We ran PBEsol on SiC (space group P3m1) and found that its energy of formation is 0.3 eV/atom. In the lab, SiC (phase not stated) shows a formation enthalpy of -15 kcal/mol (298 K).
We ran HSEsol on lead zirconate titanate 50/50 (space group No. 99) (-1% biaxial strain in the (100) plane) and found that its calculated smallest direct gap is 3.935 eV.
We ran r2SCAN on Ca$_{3}$CoGe$_{2}$O$_{8}$ (space group No. 15) and found that its net moment is 0.0 μB/atom.
We ran PET-OMat-S+D3(BJ) (machine-learned potential) on Cd$_{2}$HgS$_{3}$ (space group No. 119) (+2% biaxial strain in the (001) plane, other dimensions held) and found that its energy relative to the unstrained cell is 7.392 meV/atom and its mean in-plane stress, positive in tension is 2.214 GPa.